Computed values

Compound & Space group & Theory & Remark & Result \\
\hline
M'-erbium orthotantalate & - & HSE06 & 4f levels left out & calculated direct band gap 6.13 eV \\
triclinic Ca$_8$NaO$_{50}$Si$_{10}$SmTi$_{10}$ & P1 & r2SCAN & - & shear modulus 72 GPa; elastic modulus 182 GPa \\
monoclinic Fe$_5$Sn(40$\bar{1}$) & C2/m & r2SCAN & - & surface energy per unit area 2.09 J m-2 \\
Rb3Pt4Tl4 & I-43m & r2SCAN+rVV10 & - & K$_0$ 62 GPa \\
rhombohedral Al$_5$MgNO$_7$(11$\bar{2}$0) & R3m & r2SCAN & - & surface energy per unit area 2.28 J m-2 \\
trigonal C$_4$Ga$_4$Zr & P$\bar{3}$m1 & r2SCAN & - & formation enthalpy 0.13 eV atom⁻¹ \\
BaZn2P2 & Pnma & r2SCAN & - & formation enthalpy -0.84 eV atom⁻¹ \\
monoclinic C$_6$F$_{12}$Te$_2$ & P2$_1$/c & HSE06 & - & calculated direct band gap 3.02 eV; calculated band gap including spin-orbit coupling 3.00 eV \\
Sr2ZnO3 & C2/c & r2SCAN & - & shear modulus 46 GPa; elastic modulus 118 GPa \\
Ti2VO4 & Fdd2 & r2SCAN+U+rVV10 & - & crystal density 4.75 g cm⁻³; decomposition energy (negative if stable) 43 meV atom⁻¹ \\
triclinic C$_8$FeN$_{32}$Si$_{15}$ & P1 & r2SCAN & - & formation enthalpy -0.69 eV atom⁻¹ \\
orthorhombic Se$_4$SnZr & Imm2 & HSE06 & - & calculated direct band gap 1.28 eV; calculated band gap including spin-orbit coupling 0.81 eV \\